| Crystal | Symmetry | Theory | Calculated Eg^dir − Eg (TASK) [eV] |
|---|---|---|---|
| SrCaZn2F8 | #82 | TASK | 0.00 |
| Sr3CdF8 | #221 | TASK | 0.15 |